Simulation summary

crystal; space group; functional; remark; result
Ir7 Mn1 O48 Sr24; P-1; r²SCAN; -; cell volume per atom 14.0 Å³/atom
Y4MgPd; F-43m; r²SCAN; the magnetic order is undecided; "maximum on-site magnetic moment 0.06 μ_B; μ_0M_s 0.04 T; magnitude of the spin polarisation P at the Fermi energy 20 %"